Calculated properties

* Ag5CoSi2O8 (#5): PBE+U calculated k-mesh bandgap (can be wider than the actual bandgap, values under 0.1 eV given as 0) 0.00 eV
* Cu3MnFe2O6 (#2): DFT-r2SCAN calculated k-mesh bandgap (can be wider than the actual bandgap, values under 0.1 eV given as 0) 0.00 eV